Computed values

adsorbed Ru(CH3NC(CH3)NCH2) on RuAl(110) with mixed Al/Ru termination by rev-vdW-DF2 (remark: this method missed its lab check) -> formation energy referenced to solid Ru and gas-phase CH4, NH3 and H2 4.41 eV
CH2C(CH)CH2 on Al-terminated NiAl(100) by optB88-vdW//rev-vdW-DF2 (remark: the same calculation in rev-vdW-DF2 missed its lab check) -> formation energy relative to CH4(g) and H2(g) 1.98 eV